{"formula": "Ti8SnGeN4O2", "sg": "Imm2", "case": "-2.4% biaxial strain in the (001) plane", "xc": "PBEsol", "average DOS within approximately ±0.4 eV of the Fermi level [states/eV per atom]": 0.481, "total energy per atom referenced to zero strain [meV per atom]": 16.72, "avg. in-plane stress (+ = tension) [GPa]": -10.07}
{"formula": "tetragonal Yb₄Sb₂O", "sg": "I4/mmm", "xc": "HSE06", "V/N [Å3/atom]": 24.7}
{"formula": "orthorhombic BaIn₂B₂O₇", "sg": "Cmcm", "xc": "r2SCAN", "electron band mass [m0]": 0.45}
{"formula": "hexagonal TaTiPtAl₃", "sg": "P6̄m2", "xc": "PBEsol", "V/N [Å3/atom]": 15.3}
{"formula": "NiAg2CuIn2", "sg": "P3m1", "xc": "MACE-MPA-0 (machine-learned potential)", "enthalpy of formation [eV per atom]": 0.04}
{"formula": "rhombohedral LiRuO₃", "sg": "R3̄", "xc": "PBEsol", "V/N [Å3/atom]": 10.5}
{"formula": "orthorhombic CsMg₂Be₂As₃", "sg": "Pmmm", "xc": "HSE06", "computed direct band gap [eV]": 1.781}
{"formula": "Sn2Hg2ZnSe5", "sg": "I-4m2", "xc": "r2SCAN", "electron band mass [m0]": 0.39}
{"formula": "HfClI3", "sg": "P63mc", "xc": "B1WC", "computed direct band gap [eV]": 4.198}
{"formula": "Ac2HfN2Se2", "sg": "I4/mmm", "case": "on the lattice of Ac2HfN2S2", "xc": "HSE06", "computed band gap [eV]": 1.91}
{"formula": "tetragonal MgMnCu₄Cd₂", "sg": "P4/mmm", "xc": "SCAN", "remark": "doubtful: it includes the strain energy of another functional's geometry", "enthalpy of formation [eV per atom]": -0.02}
{"formula": "NaAgGaAlO4", "sg": "I-4", "case": "I-4 order with 33% unlike pairs", "xc": "r2SCAN", "ρ [g/cm^3]": 4.718, "mean nearest-neighbour (NN) spacing [Å]": 1.921, "lattice parameter along the a axis [Å]": 5.058, "c [Å]": 24.06}
{"formula": "hexagonal Hf₃Zr₃CoSb₂", "sg": "P6̄2m", "xc": "r2SCAN", "lattice parameter along the a axis [Å]": 7.738, "c [Å]": 3.617, "ρ [g/cm^3]": 9.842, "mean nearest-neighbour (NN) spacing [Å]": 2.795}
{"formula": "trigonal AgNi₃Cu₂", "sg": "P3̄m1", "xc": "PBEsol", "bulk modulus [GPa]": 185}
{"formula": "antifluorite dimagnesium silicide", "case": "+2.4% uniaxial strain along [111]", "xc": "optB88-vdW", "total energy per atom referenced to zero strain [meV per atom]": 3.930, "uniaxial stress (tension positive) [GPa]": 2.427}
{"formula": "orthorhombic CoPt₃Ni₂Si₃", "sg": "Imm2", "case": "+1.5% uniaxial strain along [001]", "xc": "r2SCAN", "longest Ni–neighbour distance in the first coordination sphere [Å]": 2.843, "average strain perpendicular to the loading direction [%]": -0.675}